GGA-PBEsol gives BaSrFe2Rh2P4 (C222) an average DOS within approximately ±0.4 eV of the Fermi level of 0.455 states/eV per atom, a Hill-averaged shear modulus GH of 57.31 GPa, an E_Hill of 144.1 GPa, a max. Γ phonon freq. (computed cell) of 430.1 cm⁻¹, an energy of mixing ΔE_mix (reference states: BaFeRhP2 and SrFeRhP2, both in space group I-4m2) of 6.769 meV atom⁻¹ and a Hill-averaged Poisson ratio of 0.257. r2SCAN+D3(BJ)-ATM gives Cs2CaCd2Te4 (C2/m) a heat of formation of -1.18 eV per atom. r²SCAN gives BaSb2Al2O7 (R32) (+1.2% uniaxial strain along [11-20]) a lattice constant c of 23.96 Å, a ρ of 4.372 g/cm3, a nearest-neighbor distance averaged over all atoms of 1.872 Å, a smallest first-neighbour distance of aluminum of 1.715 Å, a maximum distance from Al to its first-shell neighbors of 1.771 Å and an average Poisson strain of -0.367 %. HISS gives Sc2FePd (P4/mmm) a frequency of the lowest Γ-point optical mode (negative values denote imaginary frequencies) of 148.6 cm⁻¹.